Crystal & Method & Remark & d_reactant(Co-I), leaving ligand [Å] & Summed Wiberg-Mayer bond order to the departing ligand & Relaxed force constant (1/compliance constant) of the scissile bond [N/m] & Bader charge of the leaving ligand in the reactant [e] & Unrelaxed electronic dissociation energy [kJ/mol] \\
\hline
gas-phase reaction CoI2 → CoI + I & PBE0-D3(BJ) & spin-orbit coupling is treated only roughly & 2.408 & 0.79 & 177 & -0.43 & 319 \\